compound & symmetry & system & method & remark & formation energy [eV] \\
\hline
SnGe & R3m & neutral Ge interstitial, 32-atom cell, Sn-rich & PET-MAD-S 1.6 (machine-learned potential) & - & 2.90 \\
Ge3C2 & I-4m2 & neutral C vacancy (site 1 of 2), 50-atom cell, Ge-rich & PBEsol & - & 2.42 \\
Y₈Sb₃PTe₄ & R3̄m & neutral missing Y atom (v_Y) (next to 3 Sb and 3 Te), pure-element reservoirs, 32-atom supercell & SOGGA & doubtful: it includes the strain energy of another functional's geometry & 2.39 \\
In₄Ga₃Sb₇ & Cm & neutral missing Ga atom (v_Ga) (site 1 of 3), pure-element reservoirs, 42-atom supercell & PBEsol & doubtful & 2.12 \\
Sr₂AuBi & P4/mmm & neutral missing Sr atom (v_Sr), pure-element reservoirs, 32-atom supercell & PET-OMat-S (machine-learned potential) & - & 1.87 \\
Zr₆AuAg & I4/mmm & neutral missing Zr atom (v_Zr) (next to 12 Zr), pure-element reservoirs, 32-atom supercell & PET-OMAD-S (machine-learned potential) & - & 2.66 \\
ZrRhAl₂ & P4/mmm & neutral missing Al atom (v_Al), pure-element reservoirs, 32-atom supercell & PBEsol & - & 2.97 \\
TaMo₇ & P4/mmm & neutral missing Mo atom (v_Mo) (site 1 of 4), Ta-rich environment, 32 atoms per supercell & PET-MAD-S 1.6 (machine-learned potential) & - & 3.48 \\
fcc aluminum & - & neutral O interstitial (Oᵢ), pure-element reservoirs, 27-atom supercell & LDA & doubtful: it includes the strain energy of another functional's geometry & -4.06 \\
In₅Ga₂AsSb₆ & Cm & neutral missing Sb atom (v_Sb) (site 1 of 6), pure-element reservoirs, 42-atom supercell & r2SCAN & doubtful & 2.29 \\
ordered In₀.₆₂₅Ga₀.₃₇₅P₀.₇₅Sb₀.₂₅ & Fmm2 & neutral missing Sb atom (v_Sb), pure-element reservoirs, 32-atom supercell & HSE06 & doubtful: it includes the strain energy of another functional's geometry & 2.91 \\
CsRbHgSn & Amm2 & neutral missing Sn atom (v_Sn) (6-fold site), pure-element reservoirs, 32-atom supercell & optB88-vdW & doubtful: it includes the strain energy of another functional's geometry & 2.13 \\